Simulation summary

We ran transition-state theory on ωB97M-V//r2SCAN+rVV10 on the reaction C6H6N* + H* → aniline at a full inhibitor layer of aniline (bound by aniline + OH* → C6H6N* + H2O; 4.2 per nm²) on amorphous HfO2 with 6.7 OH per nm² (1.19 nm² cell) (remark: r2SCAN+rVV10 missed its lab check on layers' densities and losses; a higher saddle may lie on the way; an unconfirmed saddle; one patch of a glass that a learned potential made; with estimated vibrations) and found that its Arrhenius Ea of the forward reaction at 250 °C is 0.71 eV, its log10 of the forward rate constant in s⁻¹ at 250 °C is 6.6 and its log10 of the reverse rate constant in s⁻¹ at 250 °C is 1.9.

We ran ωB97M-V//ωB97X-D3(BJ) on GaHF⁺ formation from gas-phase GaHF₂ (e⁻ + GaHF₂ → GaHF⁺ + F + 2e⁻) (remark: not checked against measurements) and found that its thermochemical threshold at 0 K is 13.32 eV.

When the nickel–niobium neutral-atom pair in isolation (lowest electronic state found, relative to the separate atoms) is calculated with scalar-relativistic PBE0 (remark: not checked against measurements), the pair interaction energy at an interatomic distance of 0.6 Å is 1003.6 eV, the pair interaction energy at an interatomic distance of 0.7 Å is 538.6 eV, the pair interaction energy at an interatomic distance of 0.8 Å is 300.7 eV, the pair interaction energy at an interatomic distance of 0.9 Å is 175.1 eV, the pair interaction energy at an interatomic distance of 1 Å is 104.6 eV and the pair interaction energy at an interatomic distance of 1.1 Å is 62.61 eV.

We ran PBE0-D3(BJ) on the gas-phase reaction GeH3(SH) → GeH3 + SH (remark: not checked against measurements) and found that its BDE at 298 K is 321.9 kJ/mol and its reaction entropy at a temperature of 298 K and a pressure of 1 bar is 138 J/(mol K).

We ran B2GP-PLYP-D3(BJ)//ωB97X-D3(BJ) on gaseous TeH⁺ (triplet, cation of: tellurium monohydride) (remark: the singlet is spin-contaminated, so the true gap is probably about twice this) and found that its E(singlet) − E(triplet) is 0.40 eV.

We ran HSE06 on r2SCAN geometries on an O atom (bonded to 2 In, 1 Ga and 1 Zn; 3.99 Å from the defect) at an O vacancy (charge 0; the missing O was bonded to 1 In, 1 Ga and 2 Zn; nearest metals Ga at 1.5 Å, Zn at 1.7 Å, In at 2.3 Å, Zn at 2.6 Å and Zn at 3.3 Å) in a-InGaZnO₄ (remark: such values missed their lab check; a learned potential made the glass) and found that its ¹⁷O quadrupolar coupling constant C_Q is -2.66 MHz.

When substitutional Si solute on the Ru site at the (0001) deformation fault (I2) in Ru (space group P6₃/mmc, No. 194) is calculated with DFT (r2SCAN) (remark: not checked against measurements), the E_seg at the site nearest the fault plane, negative for binding is -0.342 eV.

We ran rev-vdW-DF2 on SiCl₄ adsorbed on the clean β-Mo₂N(001) surface (coverage 0.69 per nm², reacted: split into SiCl2 (on Mo) and 2 × Cl (on Mo), 2 Si-Cl bonds opened) (remark: the same calculation in r2SCAN+rVV10 missed its lab check; the surface is metastable, as it has a lower form; other products may be lower) and found that its reactive adsorption energy relative to the gas-phase molecule (negative = exothermic) is -4.34 eV.

When the model's only O atom bonded to two Al and two Zn in the amorphous Al2O3 in a stack of amorphous Al₂O₃ film on amorphous InGaZnO₄ is calculated with PBEsol on HSE06 geometries (remark: atoms' shifts narrowly missed their lab check; one small model of the interface; the band offset between the layers probably has the wrong sign), the O 1s binding energy shift without final-state screening, with zero at the mean line inside the amorphous InGaZnO₄ film is 0.08 eV.

When the wet-etch step in which aqueous HF₂⁻ breaks the Si-H bond of SiGe (modeled as the cluster SiH₂(GeH₃)-H) (3 further explicit waters, etchant at 1 mol/L, associative path) is calculated with ωB97M-V/SMD//B3LYP-D4 (remark: this method missed its lab check; the change with temperature is unreliable), the ΔG‡ at 80 °C (maximum rise in G from the reactants or any prior minimum) is 81.8 kJ/mol and the log10(k_Eyring/s⁻¹) per bond at 80 °C with 1 mol/L etchant is 0.8.

When the aqueous Ge–H oxidation reaction between CH3C(O)OOH and the Ge(GeH₃)₂(OH)-H cluster model of Ge (3 further explicit waters, etchant at 1 mol/L, one-step oxidation) is calculated with B3LYP-D4/C-PCM (remark: this method missed its lab check; B3LYP-D4 and ωB97M-V disagree, so the saddle may be misplaced; ωB97M-V's barriers for Ge and SiGe are far above those from measured etch rates), the free energy rise between the two structures that determine the ωB97M-V barrier (25 °C) is 73.8 kJ/mol.

We ran RPBE on a 6-atom Mo cluster on bare TaC(100) (unreacted with the surface) (remark: the same calculation in r2SCAN+rVV10 missed its lab check; a larger cell may hold a lower, longer shape) and found that its energy of the heaped or upright form less the flat-lying form is 0.74 eV.

We ran LAK on LuAgSi (space group P6̄2m, No. 189) (r2SCAN structure) and found that its ⟨vF⟩ is 3.95 ×10⁵ m/s.

When (cyclopentadienyl)tris(dimethylamido)hafnium adsorbed on a full inhibitor layer of butanal (bound by butanal → C4H7O* + ½ H2; 4.0 per nm²), less one molecule per cell, on bare W(110) (1.48 nm² cell) is calculated with transition-state theory on optB88-vdW//r2SCAN+rVV10 (remark: not checked against measurements; with estimated vibrations), the Arrhenius activation energy of molecular desorption at 250 °C is 1.03 eV, the log10 of the molecular desorption rate constant in s⁻¹ at 150 °C is 6.8, the log10 of the molecular desorption rate constant in s⁻¹ at 250 °C is 9.2 and the log10 of the molecular desorption rate constant in s⁻¹ at 350 °C is 10.7.

We ran r2SCAN+rVV10//rev-vdW-DF2 on cyclo[CH(SiH3)CHCHCHCH] adsorbed on Si-terminated Mo3Si(110) (remark: the same calculation in rev-vdW-DF2 missed its lab check) and found that its adsorption energy E_ads (negative = bound) is -2.16 eV and its formation energy relative to SiH₄(g), CH₄(g) and H₂(g) is 4.60 eV.

When the initial uptake of (cyclopentadienyl)tris(dimethylamido)hafnium with no inhibitor on Ru(0001), with a full layer of H in fcc hollows versus amorphous SiO2 with 4.1 OH per nm² (precursor at 10 Pa) is calculated with transition-state theory on rev-vdW-DF2//r2SCAN+rVV10 (no better than guessing on published processes) (remark: this method missed its lab check on sticking probabilities; first steps on ideal surfaces, not a film's selectivity; one patch of a glass that a learned potential made; the slab has a lower form; this approach missed its lab check on selectivity; uptake on H-covered Ru is rough), the log10 of the uptake rate on H-covered Ru over that on SiO2 (150 °C) is -9.9, the log10 of the uptake rate on H-covered Ru over that on SiO2 (250 °C) is -9.1 and the log10 of the uptake rate on H-covered Ru over that on SiO2 (350 °C) is -8.5.

We ran optB88-vdW//rev-vdW-DF2 on Ti(CH3CH(CH3)O)3 adsorbed on Al-terminated γ-TiAl(110) (remark: the same calculation in rev-vdW-DF2 missed its lab check) and found that its formation energy taking Ti(s), CH₄(g), H₂O(g) and H₂(g) as the reference states is 0.05 eV.

We ran BEEF-vdW on rescaled rev-vdW-DF2 geometries on substitutional Br at the Ru site 4.3 Å below the Al-terminated RuAl(100) surface (remark: the same calculation in rev-vdW-DF2 missed its lab check on pure metals) and found that its incorporation energy of Br in place of Ru (Br supplied by gaseous HBr minus ½ H₂, displaced atom going to crystalline Ru) is 3.85 eV.

When an isolated pair of neutral Te and Os atoms (lowest electronic state found, the interaction energy over the bare nuclei's repulsion) is calculated with scalar-relativistic r2SCAN (remark: not checked against measurements), the screening function φ(0.9 Å) is 0.00778, the screening function φ(1 Å) is 0.00549 and the screening function φ(1.1 Å) is 0.00388.

When the band of the N-H stretch of weakly hydrogen-bonded NH bonded to two Si (2 modes per cell) at the reacting site before the step N-H* + MoF6 → N-MoF5* + HF on (0001) surface of β-Si₃N₄ bearing 6.0 NH₂ and 6.0 NH per square nanometer (1.5 nm² cell) is calculated with rev-vdW-DF2 (remark: such values missed their lab check in r2SCAN+rVV10), the intensity-weighted ⟨ν̃_harm⟩ is 3260 cm⁻¹.

We ran RPBE//rev-vdW-DF2 on atomic O adsorbed on Si-terminated PtSi(011) (axes b < a < c) (1.58 nm² cell) (remark: not checked against measurements; the surface itself rearranges; may be far too high, as forms that rebuild the surface were set aside) and found that its E_form per adsorbate (mean, 7.6 nm⁻², O₂(g) reference) is -2.61 eV and its E_form per adsorbate (mean, 10.8 nm⁻², O₂(g) reference) is -2.40 eV.

When one Li atom on free-standing monolayer h-BN with a single B vacancy (at the transition state for passing through) is calculated with r2SCAN+rVV10, the atom-to-midplane distance of the sheet is 0.00 angstrom, the net atomic charge of Li from Bader analysis is 0.86 e, the Hirshfeld magnetic moment of Li is 0.06 μ_B, the M_tot is 2 μ_B, the nearest-neighbor Li–N distance is 1.77 angstrom and the energy penalty for distorting the sheet is 0.52 eV.

When heavily doped β-Ga₂O₃ (C2/m) in which Zr occupies 2.5% of the Ga positions (N_Zr = 9.5×10²⁰ cm⁻³) (periodic array of neutral dopants, site beside 6 O, at the undoped r2SCAN lattice, no spin-orbit coupling) is calculated with DFT (r2SCAN) (remark: not checked against measurements), the ΔEV on doping (host-core aligned) is -0.040 eV, the VBM spectral weight is 96 %, the Zr share of the VB edge is 0.0 %, the ΔEC on doping (host-core aligned) is 0.040 eV, the unfolded weight at the conduction band edge Ec is 97 % and the Zr contribution to the conduction band minimum is 0.5 %.

When an O atom (bonded to 2 Ga and 1 Zn at 1.85 to 2.01 Å) in a-GaZnO (Ga:Zn = 1:2) (defect-free, quenched sample 2) is calculated with DFT (r2SCAN) (remark: such values missed their lab check; a learned potential made the glass), the ¹⁷O quadrupolar coupling constant C_Q is 4.95 MHz and the quadrupolar asymmetry parameter ηQ is 0.54.